Computed values

[r2SCAN meta-GGA] La₂RhPd₃Sb₄ (lanthanum rhodium palladium antimonide) (P4̄m2): L* value = 75, a* coordinate in CIELAB color space = -1, CIELAB b* (+ yellow, − blue) = 6, C* = 6